Simulation summary

Ga$_{2}$Ni$_{4}$O$_{17}$Sr$_{6}$ (space group C222$_{1}$, #20), nonmagnetic calculation | r2SCAN+U | theoretical density: 5.55 g/cm^3